Calculated properties

Within PET-OMat-S (machine-learned potential), MgGdPtGe2 [I-4m2, #119] is found to have a bulk modulus of 90 GPa. KNa2VO4 [I-42m] was studied in PET-MAD-S 1.6 (machine-learned potential), where its bulk modulus equals 46 GPa. Within PET-OMat-S (machine-learned potential), LiScAuTl [F-43m, #216] is found to have a bulk modulus of 76 GPa. Within DFT-PBEsol, LiRhIn2 [Fm-3m] is found to have a bulk modulus of 105 GPa.